Calculated properties

ordered Hf₀.₅Zr₀.₅O₂ (Pc, #7), Al_Zr defect, N↑ − N↓ equivalent to 1 μB at q = 0 and 0 μB at q = -1 by HISS (remark: the same atoms are lower as another defect; such values missed their lab check) -> lattice relaxation energy in charge state 0, starting from the relaxed structure of charge state -1 1.57 eV, Huang–Rhys factor in charge state 0, starting from the geometry of charge state -1 45, energy of the effective phonon mode at charge 0, 1D configuration coordinate for the 0/-1 transition 31 meV, lattice relaxation energy in charge state -1, starting from the relaxed structure of charge state 0 1.63 eV, Huang–Rhys factor in charge state -1, starting from the geometry of charge state 0 43, energy of the effective phonon mode at charge -1, 1D configuration coordinate for the 0/-1 transition 34 meV
OH-terminated α-Al₂O₃(1-102) with terminal and bridging OH densities of 4.1 and 4.1 nm⁻², respectively, intact adsorbed aniline, surface coverage 0.82 nm⁻² by r2SCAN on r2SCAN+rVV10 geometries -> vacuum level (VL) shift due to the adsorbate, referenced to the adsorbate-free surface -0.33 eV
Co(EtCp)2 adsorbed on Si-terminated CoSi2(111) precovered with 4.0 CH3 per nm², supercell area of 1.49 nm² by RPBE//rev-vdW-DF2 (remark: the same calculation in rev-vdW-DF2 missed its lab check on clean surfaces; includes a transfer of charge that depends on the cell, and is probably overstated) -> adsorption energy, with more negative values meaning stronger binding 0.31 eV, adsorption energy penalty vs. the clean surface (positive = weaker binding) 0.88 eV
the aqueous equilibrium [Sn(C3H4N2)(H2O)3]²⁺ + C3H4N2 ⇌ [Sn(C3H4N2)2(H2O)3]²⁺, ligand, in any protonation state: pyrazole by PBE0-D3(BJ)/SMD//B3LYP-D4 with no outer waters (remark: the same calculation in ωB97M-V/SMD missed its lab check; the method's mean absolute error on like measurements is 10.0 log units) -> lg K for complex formation at 25 °C 0.5
O vacancy near the amorphous Al₂O₃/amorphous SiO₂ interface, 0.5 Å into the amorphous SiO2 from interface 1, total charge 0, reaction: the O vacancy + H2 → 2 H on its cations by r2SCAN+rVV10 (remark: one path at one site in one model; not checked against measurements) -> initial-state energy relative to the isolated neutral site and gas-phase H₂ -0.12 eV, saddle-point energy relative to the neutral site and H₂ at infinite separation 2.27 eV, relative energy of the final state (zero: separated neutral site and H₂ gas molecule) -0.47 eV
HfO₂ layer on the (001) surface of silicon, added F atom (bonded to 1 Si at 1.61 Å; 0.9 Å into the amorphous HfO2 from the interface) at a Si dangling bond (backed by three Si) with added F (charge 0; 0.1 Å into the amorphous HfO2 from the interface) in a stack by PBEsol ΔSCF on HSE06 geometries (remark: atoms' shifts narrowly missed their lab check; one small model of the interface) -> F 1s BE (vs. Si VBM, calibrated to one measured peak) 685.37 eV
α-cristobalite SiO₂(101) with mixed OSiMe3/OH termination (2.4 and 2.4 nm⁻², respectively), etch step (*O)Si(CH3)3 + HF(g) + MeOH(g) → (*O)SiF(CH3)2 + CH3OH(g) + CH4(g) (HF replacing CH3, with MeOH as the proton's relay), 1.63 nm² supercell by ωB97M-V//r2SCAN+rVV10 with a CCSD(T) cluster correction (remark: not checked against measurements) -> total adsorption energy of both molecules before reaction, negative if bound -1.21 eV, reaction energy at infinite separation of both reactants and products -1.78 eV, reaction energy to the adsorbed products, referenced to the separated reactants, excluding desorption -2.71 eV
reaction CN* → C* + N* on Al/Co-terminated CoAl(110) precovered with 4.4 N per nm², supercell area of 0.91 nm² by RPBE//rev-vdW-DF2 (remark: the surface itself rearranges) -> activation energy (E_a) relative to the adsorbed reactant state 2.06 eV, E_TS(covered) − E_TS(clean), both relative to the gas phase 0.31 eV
first intermediate in the aqueous cleavage of the Si-N bond of Si(NHSiH3)F2-NHSiH3 (a cluster model of silicon nitride) by HF2⁻ with NH4⁺, 3 further explicit waters, etchant at 1 mol/L, its parts already together, associative path; at this point: adduct by B3LYP-D4/C-PCM -> Si–N distance to the leaving group 1.744 Å
O-deficient site (V_O) with added F close to the a-ZrO₂/a-SiO₂ interface, 0.3 Å from interface 1 on the amorphous ZrO₂ side by r2SCAN meta-GGA (remark: one site in one model; the glass itself may hold the carrier; the same calculation in HSE06 missed its lab check) -> defect level (+1/0) above E_V of a-ZrO₂ 3.88 eV
clean MgO(100) surface, surface Mg atom (bonded to 5 O, and to N of the adsorbate; 0.1 Å above the adsorbate-free surface's top heavy atom; Mg-O 2.03 to 2.31 Å, Mg-adsorbate N 2.45 Å) beside intact adsorbed W(NtBu)2(NMe2)2, surface coverage 0.57 nm⁻² by PBEsol ΔSCF on r2SCAN+rVV10 geometries (remark: its lab check passed, but had no case like this) -> Mg 2p3/2 binding energy shift relative to the substrate peak 0.61 eV
Si(110):H (1 H per top Si), etch step H2O2(g) → H2O (near the surface, with no covalent bond to it) + O (on the site's own Si and its neighbour Si), with the surface's Si-Si (the named bond) parted (the first reaction of H2O2 near the Si-Si chain bond of (*Si)(*SiH)2Si(OH)), cell area 1.25 nm² by r2SCAN+rVV10 (remark: a structure isn't fully relaxed) -> TS bond distance of the O–O bond cleaved in the reaction 1.82 Å, lower limit on the imaginary-mode frequency ν_i at the saddle point 417 1/cm